Computed values

Crystal, Symmetry, Theory, Decomposition energy (negative if stable) [meV/atom]
monoclinic lithium bismuthate (LiBiO3), No. 12, r2SCAN+rVV10, 37
K6Gd4O9, P2/m, r2SCAN, 41
Cu3I2Cl, Pnma, r2SCAN+rVV10, 46
tetragonal Zn2GeSe4, No. 82, r2SCAN+rVV10, 7